Crystal & Space group & System & experiment & Theory & Remark & Result \\
\hline
Ti$_3$AlC & Pm-3m, no. 221 & - & - & DFT-PBEsol & - & density of states within about 0.2 eV of the Fermi level 0.577 states/eV per atom \\
Ti$_2$P$_2$As$_3$I$_3$ & Cm, no. 8 & under uniaxial strain of -1.5% in the [010] direction & - & PBE+D3(BJ) & - & density of states within about 0.2 eV of the Fermi level 0.397 states/eV per atom; energy relative to the unstrained cell 1.077 meV/atom; uniaxial stress, positive in tension -0.935 GPa \\
PtNi$_3$CuAl$_3$ & P4mm, no. 99 & - & - & DFT-r2SCAN & - & density of states within about 0.2 eV of the Fermi level 0.417 states/eV per atom \\
FeS & - & sheet & - & DFT-r2SCAN & - & density of states within about 0.2 eV of the Fermi level 0.462 states/eV per atom \\
AuIn$_2$ & R3m, no. 160 & - & - & DFT-PBE & - & density of states within about 0.2 eV of the Fermi level 0.441 states/eV per atom; mean Fermi velocity 10.61 10⁵ m/s \\
Ta$_2$Si$_3$C$_5$ & I-4m2, no. 119 & +0.8% biaxial strain parallel to (001) & - & DFT-PBEsol & - & density of states within about 0.2 eV of the Fermi level 0.421 states/eV per atom; energy relative to the unstrained cell 1.526 meV/atom; mean in-plane stress, positive in tension 2.442 GPa \\
Ti2BiAlO6 & P4/mmm & at 5 GPa & - & BLYP & - & density of states within about 0.2 eV of the Fermi level 0.090 states/eV per atom \\
NbN & P63mc & - & - & revPBE & - & density of states within about 0.2 eV of the Fermi level 0.290 states/eV per atom; mean Fermi velocity 3.109 10⁵ m/s \\
D0a NbNi$_3$ & - & +1.5% biaxial strain parallel to (001) & - & DFT-r2SCAN & - & density of states within about 0.2 eV of the Fermi level 0.644 states/eV per atom; energy relative to the unstrained cell 5.710 meV/atom; mean in-plane stress, positive in tension 5.106 GPa \\
Ge2Si3C3Sn2 & R3m & - & - & DFT-r2SCAN & - & density of states within about 0.2 eV of the Fermi level 0.093 states/eV per atom \\
TiSSe & P-3m1 & +2% uniaxial strain along [1-100] & - & revTPSS & - & density of states within about 0.2 eV of the Fermi level 0.255 states/eV per atom \\
RuNiSi$_4$ & R-3m, no. 166 & P = 6 GPa & - & DFT-r2SCAN & - & density of states within about 0.2 eV of the Fermi level 0.296 states/eV per atom \\
1T-PtSe2 & P-3m1 & - & - & DFT-r2SCAN & doubtful & density of states within about 0.2 eV of the Fermi level 0.191 states/eV per atom; mean Fermi velocity 4.265 10⁵ m/s \\
NiSi & Pmmn & - & - & DFT-PBE & - & density of states within about 0.2 eV of the Fermi level 0.289 states/eV per atom; mean Fermi velocity 5.718 10⁵ m/s \\
CoPtAl & P3m1 & on the lattice of CoPtNi & - & DFT-PBEsol & - & density of states within about 0.2 eV of the Fermi level 0.695 states/eV per atom; mean Fermi velocity 3.998 10⁵ m/s \\
L10 AuCu & - & - & AuCu (fcc, Fm-3m): Young's modulus = 102.97 GPa (polycrystal) & DFT-PBE & - & density of states within about 0.2 eV of the Fermi level 0.295 states/eV per atom; mean Fermi velocity 9.391 10⁵ m/s; shear modulus (Hill average) 35.74 GPa; Young's modulus (Hill average) 98.88 GPa; elastic constant C11 191.4 GPa; elastic constant C12 113.6 GPa \\
IrPdNi2Si2Ge2 & Pm & -0.75% biaxial strain in the (001) plane & - & DFT (LDA) & - & density of states within about 0.2 eV of the Fermi level 0.304 states/eV per atom \\
TaNbC$_2$ & P4/mmm, no. 123 & - & - & DFT-PBE & - & density of states within about 0.2 eV of the Fermi level 0.331 states/eV per atom; mean Fermi velocity 8.744 10⁵ m/s \\
rock-salt titanium nitride & - & - & - & PW91 & - & density of states within about 0.2 eV of the Fermi level 0.426 states/eV per atom; mean Fermi velocity 7.025 10⁵ m/s \\
TaWSi$_4$ & Cmmm, no. 65 & -2.25% [001] uniaxial strain, lateral dimensions fixed & - & AM05 & - & density of states within about 0.2 eV of the Fermi level 0.238 states/eV per atom \\
TaMoCN & R3m, no. 160 & - & - & DFT-PBE & - & density of states within about 0.2 eV of the Fermi level 0.345 states/eV per atom; mean Fermi velocity 5.774 10⁵ m/s \\
TaVO$_4$ & Cmmm, no. 65 & - & - & DFT-PBEsol & - & density of states within about 0.2 eV of the Fermi level 0.553 states/eV per atom; spin polarisation near the Fermi level 88.23 %; largest spin moment on one atom 1.672 μB \\
TiRu3Al6 & Amm2 & at 5 GPa & - & rev-vdW-DF2 & - & density of states within about 0.2 eV of the Fermi level 0.406 states/eV per atom \\
nickel germanide & F-43m, no. 216 & - & - & SCAN & - & density of states within about 0.2 eV of the Fermi level 0.521 states/eV per atom; mean Fermi velocity 7.951 10⁵ m/s \\
TaNb3AsP3 & Pmm2 & -0.75% uniaxial strain along [100] & - & RPBE & doubtful & density of states within about 0.2 eV of the Fermi level 0.119 states/eV per atom \\
TiTaMo4 & P2/m & -0.75% biaxial strain in the (001) plane & - & DFT-r2SCAN & - & density of states within about 0.2 eV of the Fermi level 0.786 states/eV per atom; energy relative to the unstrained cell 1.977 meV/atom; mean in-plane stress, positive in tension -2.441 GPa \\
Ta$_5$C$_2$N$_3$ & R-3m, no. 166 & - & - & optB86b-vdW & doubtful & density of states within about 0.2 eV of the Fermi level 0.359 states/eV per atom \\
BaCaSi$_4$ & P2/m, no. 10 & - & - & WC & - & density of states within about 0.2 eV of the Fermi level 0.218 states/eV per atom \\
PtPd$_3$SiGe$_3$ & Pm, no. 6 & - & - & DFT-r2SCAN & - & density of states within about 0.2 eV of the Fermi level 0.247 states/eV per atom \\
AuAg$_3$ & Cmmm, no. 65 & under uniaxial strain of +1.5% in the [001] direction & - & DFT (LDA) & - & density of states within about 0.2 eV of the Fermi level 0.282 states/eV per atom \\
fcc copper & - & - & - & DFT-r2SCAN & - & density of states within about 0.2 eV of the Fermi level 0.283 states/eV per atom; mean Fermi velocity 11.53 10⁵ m/s \\
Ta2NbN3 & P-6 & +1% biaxial strain in the (10-10) plane & - & DFT (LDA) & doubtful & density of states within about 0.2 eV of the Fermi level 0.112 states/eV per atom \\